crystal & space group & system & functional & remark & result \\
\hline
amorphous HfO2 on monolayer WS2 & - & O atom (bonded to 4 Hf at 2.02 to 2.71 Å; 2.3 Å from the defect's centre; 4.8 Å into the amorphous HfO2 from the interface) at an O vacancy (charge 0; 5.2 Å into the amorphous HfO2 from the interface) in a stack & PBEsol ΔSCF on HSE06+D3(BJ) geometries & atoms' shifts narrowly missed their lab check; one small model of the interface & ΔBE (O 1s, same atom, with defect minus without) 0.06 eV; initial-state term of ΔE_B(O 1s) relative to the same atom in the defect-free model 0.16 eV; final-state contribution to the O 1s core-level shift relative to the same atom without the defect -0.10 eV \\
a-SiO₂ on a-InGaZnO₄ (model 2) & - & O atom (bonded to 1 C at 1.24 Å and 1 Zn at 1.97 Å with an angle of 144°; bonded to the added C; 4.6 Å into the amorphous InGaZnO4 from the interface) at C on O's site with added F (charge +5; 4.4 Å into the amorphous InGaZnO4 from the interface) in a stack & HSE06 ΔSCF & atoms' shifts narrowly missed their lab check; one small model of the interface; includes a wider rearrangement of the stack; an unsure alignment; atoms move off their sites & O 1s core-electron binding energy shift (ΔCEBE), zeroed at the interior average of the amorphous InGaZnO₄ film without the defect 2.60 eV \\
bixbyite yttrium sesquioxide & - & complex formed by a germanium-on-yttrium substitution and an yttrium vacancy (Ge_Y–V_Y), charge -2, on the Y site with 6 O at 2.28 Å and the Y site with 6 O at 2.25 to 2.33 Å, atom: O with 3 Y at 2.13 to 2.24 Å, 2.6 Å from the defect & PBEsol ΔSCF on r2SCAN geometries & such values missed their lab check & O 1s BE shift vs. pristine crystal -1.20 eV \\
α-cristobalite SiO₂(101) slab with single (Q3) silanols at a coverage of 4.9 nm⁻² & - & O atom (in CH5O3Si; bonded to O and Si) of the adsorbed product of the step O-SiH2Me* + O3 → O-SiHMe(OOOH)* (earlier: SiH3Me binds at O-H and loses H as H2), coverage 0.61 per nm² & r2SCAN ΔSCF on r2SCAN+rVV10 geometries & not checked against measurements; the product may have lower forms & O 1s binding energy shift relative to O bonded to O in gas-phase O₃ -3.15 eV; O 1s core-level shift in the initial-state approximation (referenced to O bonded to O in gas-phase O₃) -1.62 eV; final-state contribution to the O 1s core-level shift relative to O bonded to O in gas-phase O₃ -1.53 eV \\
alpha-aluminum(III) oxide & R3̄c & complex formed by a gallium-on-aluminum substitution and a lanthanum-on-aluminum substitution (Ga_Al–La_Al), charge 0, atom: O with 3 Al at 1.83 to 1.94 Å and 1 La at 2.49 Å, 2.5 Å from the defect & PBEsol ΔSCF on r2SCAN geometries & such values missed their lab check & O 1s BE shift vs. pristine crystal -0.59 eV \\
bare (001) surface of monoclinic HfO₂ & - & O atom (bonded to O, and to 2 Hf of the surface) of intact adsorbed O3, coverage 0.95 per nm² & r2SCAN ΔSCF on r2SCAN+rVV10 geometries & not checked against measurements; the surface is metastable, as it has a lower form; at best metastable, as a reacted form is lower; a bond of the surface opens; less sure, as electrons probably drifted into a level that the hole pulls down & O 1s binding energy shift relative to O bonded to O in gas-phase O₃ -4.28 eV; final-state contribution to the O 1s core-level shift relative to O bonded to O in gas-phase O₃ -3.02 eV \\
HfZrO4 & Pc & La on Hf's site next to interstitial H, polar orthorhombic phase, Hf and Zr in alternate (001) planes, charge -2, atom: O with 2 Zr at 2.07 to 2.29 Å, 1 Hf at 2.14 Å, 1 La at 2.31 Å and 2 O at 2.38 to 2.39 Å, 2.2 Å from the defect & HSE06 ΔSCF on r2SCAN geometries & such values missed their lab check & O 1s binding energy shift with respect to the corresponding site in the pristine bulk -0.36 eV; O 1s core-level binding energy shift relative to the average over O sites in the perfect crystal -0.60 eV \\
amorphous In-Ga oxide (In:Ga = 1:5) & - & hydroxyl's O at an O vacancy holding two H (charge +2) & LAK ΔSCF on r2SCAN geometries & a learned potential made the glass; without the cell's charged background, about 0.2 eV higher per unit of positive charge; some sites include a lasting rearrangement of the glass & site-averaged O 1s CLS (9 sites, site BE minus mean O BE in the defect-free film) 1.59 eV; O 1s core-level binding energy shift relative to the O average in the defect-free film (minimum over 9 sites) 0.91 eV; highest O 1s core-level shift among 9 sites, relative to the mean O 1s binding energy of the defect-free film 2.16 eV \\
amorphous HfO₂/amorphous InGaZn₄O₇ heterostructure & - & O atom (bonded to 2 Zn at 1.92 to 1.97 Å and 2 In at 2.13 to 2.35 Å; 5.0 Å from the defect's centre; 2.9 Å into the amorphous InGaZn4O7 from the interface) at an O vacancy (charge 0; 0.6 Å into the amorphous InGaZn4O7 from the interface) in a stack & HSE06 ΔSCF & atoms' shifts narrowly missed their lab check; one small model of the interface & ΔBE (O 1s, same atom, with defect minus without) 0.01 eV \\
Ga-Zn-O in the amorphous phase (Ga:Zn at. ratio 2:1) & - & O atom (neighbours Ga at 1.82 Å (which has 4 O), Ga at 1.91 Å (4 O), Ga at 1.92 Å (4 O); 1.72 Å from the defect) at an O vacancy (charge +2; the missing O was bonded to 2 Ga and 1 Zn; nearest metals Ga at 1.8 Å, Zn at 2.3 Å, Ga at 2.4 Å, Ga at 3.1 Å and Ga at 3.1 Å) & LAK ΔSCF on r2SCAN geometries & not checked against measurements; a learned potential made the glass; without the cell's charged background, about 0.2 eV higher per unit of positive charge & core-electron binding energy shift ΔCEBE of O 1s from the O mean in the defect-free film 0.94 eV \\
Ti₃AlC(001)/amorphous HfO₂/Ti₃AlC(001) & - & O atom (bonded to 2 Hf at 1.91 to 1.99 Å with an angle of 122°; 2.2 Å from the defect's centre; 2.3 Å into the amorphous HfO2 from the electrode's outer plane) at a Ti vacancy (in the electrode's outer plane) in a stack & LAK ΔSCF on r2SCAN geometries & atoms' shifts narrowly missed their lab check; one small model of the interface; the stack's own moments are left out & ΔBE (O 1s, same atom, with defect minus without) -0.38 eV \\
amorphous HfO2 on amorphous In2O3 & - & O atom (bonded to 1 H at 0.97 Å and 3 In at 2.11 to 2.35 Å; bonded to the added H; 2.3 Å into the amorphous In2O3 from the interface) at an O vacancy with added NH (charge +5; spin moment 1 μB; 1.3 Å into the amorphous In2O3 from the interface) in a stack & PBEsol ΔSCF on HSE06 geometries & atoms' shifts narrowly missed their lab check; one small model of the interface; the mean of any spin-split line; includes a wider rearrangement of the stack; atoms move off their sites; the passivant doesn't stay bonded at the defect & ΔBE (O 1s, same atom, with defect minus without) 2.19 eV \\
SiO₂/GaN stack with interfaces on the polar GaN faces & - & O atom (bonded to 2 Si at 1.62 to 1.64 Å with an angle of 128°; 4.0 Å from the defect's centre; 1.4 Å into the amorphous SiO2 from the interface at the N face (000-1) of GaN) at an O vacancy (charge +2; 1.3 Å into the amorphous SiO2 from the interface at the N face (000-1) of GaN) in a stack & PBEsol ΔSCF on HSE06 geometries & atoms' shifts narrowly missed their lab check; one small model of the interface; includes a wider rearrangement of the stack & O 1s core-electron binding energy shift (ΔCEBE), zeroed at the interior average of the amorphous SiO₂ film without the defect 0.76 eV; initial-state O 1s CLS vs. the mean line of the defect-free a-SiO₂ interior 1.48 eV; total minus initial-state O 1s BE shift, both measured from the mean line inside the amorphous SiO₂ with the defect absent -0.72 eV \\
amorphous In-Ga-Zn oxide (In:Ga:Zn = 4:1:1) & - & O atom (neighbours Ga at 1.90 Å (which has 4 O), In at 2.23 Å (5 O), In at 2.26 Å (6 O), In at 2.28 Å (6 O); 3.59 Å from the defect) at an O vacancy with one H 4.2 Å away (charge -1; as H on metal; the missing O was bonded to 1 In and 2 Ga; the metals nearest to the vacant site are Zn at 1.7 Å, In at 1.8 Å, In at 2.3 Å, In at 2.4 Å and Ga at 3.5 Å) & LAK ΔSCF on r2SCAN geometries & not checked against measurements; a learned potential made the glass; metals trap two of the electrons, and in HSE06 such forms are almost never as stable as charge +1; without the cell's charged background, about 0.2 eV higher per unit of positive charge & core-electron binding energy shift ΔCEBE of O 1s from the O mean in the defect-free film -0.25 eV \\
Si4O5N2 on Si(001) & - & O atom (bonded to 2 Si at 1.65 to 1.67 Å with an angle of 170°; 1.4 Å from the defect's centre; 2.5 Å into the amorphous Si4O5N2 from the interface) at an O vacancy with added F (charge 0; spin moment 1 μB; 2.1 Å into the amorphous Si4O5N2 from the interface) in a stack & PBEsol ΔSCF on HSE06 geometries & atoms' shifts narrowly missed their lab check; one small model of the interface; the mean of any spin-split line & O 1s core-electron binding energy shift (ΔCEBE), zeroed at the interior average of the amorphous Si₄O₅N₂ film without the defect 0.26 eV \\
amorphous HfO₂/amorphous SiO₂ heterostructure & - & O atom (bonded to 3 Hf at 1.97 to 2.09 Å; 3.8 Å from the defect's centre; 3.2 Å into the amorphous HfO2 from the other interface) at an O vacancy (charge +1; spin moment 1 μB; 5.5 Å into the amorphous HfO2 from the interface) in a stack & PBEsol ΔSCF on HSE06 geometries & atoms' shifts narrowly missed their lab check; one small model of the interface; the mean of any spin-split line & ΔBE (O 1s, same atom, with defect minus without) 0.26 eV \\